Computed values

According to MS1, W (tungsten) [Pm-3n] (-0.5% uniaxial strain along [110]) has a ΔE vs. the undeformed cell of 0.461 meV/atom and a uniaxial stress (tension positive) of -1.698 GPa.
At the PET-OMat-S (machine-learned potential) level, Fe3CoPt4Ni4 [Pmm2] (+1.8% shear strain between [001] and [100]) shows a ΔE vs. the undeformed cell of 1.610 meV/atom and a shear stress component of 2.237 GPa.
At the r²SCAN level, ScZn3AlO6 [R3m] (-0.75% biaxial strain in the (11-20) plane) shows a ΔE vs. the undeformed cell of 1.128 meV/atom and a mean in-plane normal stress in the tension-positive convention of -2.018 GPa.
According to PET-OMat-S (machine-learned potential), MgAl₂O₄ (magnesium aluminum oxide) [R3m] (-3.6% uniaxial strain along [11-20], other dimensions held) has a ΔE vs. the undeformed cell of 14.28 meV/atom and a uniaxial stress (tension positive) of -13.54 GPa.
According to r2SCAN+D4, Sb₂Se₂Te [R-3m] (+2% uniaxial strain along [0001]) has a ΔE vs. the undeformed cell of 0.836 meV/atom and a uniaxial stress (tension positive) of 0.487 GPa.
At the GGA-PBEsol level, Li₂Si₃O₇ (lithium trisilicate) [Pbcm] (+1.6% uniaxial strain along [100], other dimensions held) shows a ΔE vs. the undeformed cell of 1.023 meV/atom and a uniaxial stress (tension positive) of 1.682 GPa.
At the MACE-MPA-0 (machine-learned potential) level, Nb3Ir [Pm-3n] (+1.2% biaxial strain in the (111) plane) shows a ΔE vs. the undeformed cell of 4.692 meV/atom and a mean in-plane normal stress in the tension-positive convention of 3.598 GPa.
At the GGA-PBEsol level, CsVN2 [Fd-3m] (+1% uniaxial strain along [110], other dimensions held) shows a ΔE vs. the undeformed cell of 0.894 meV/atom and a uniaxial stress (tension positive) of 1.783 GPa.
According to GGA-PBEsol, silicon-III (+3% uniaxial strain along [110], other dimensions held) has a ΔE vs. the undeformed cell of 8.547 meV/atom and a uniaxial stress (tension positive) of 4.937 GPa.
At the PET-OMat-S (machine-learned potential) level, intermetallic Li₃In₂ [R-3m] (+0.5% biaxial strain in the (0001) plane) shows a ΔE vs. the undeformed cell of 0.275 meV/atom and a mean in-plane normal stress in the tension-positive convention of 0.448 GPa.
According to PET-OMAD-S (machine-learned potential), HfTiNbSn [P4mm] (-0.8% biaxial strain in the (001) plane) has a ΔE vs. the undeformed cell of 1.399 meV/atom and a mean in-plane normal stress in the tension-positive convention of -1.478 GPa.
According to PET-OMat-S (machine-learned potential), cadmium mercury zinc telluride (Cd₄HgZnTe₆) [P3m1] (+1% uniaxial strain along [0001]) has a ΔE vs. the undeformed cell of 0.632 meV/atom and a uniaxial stress (tension positive) of 0.565 GPa.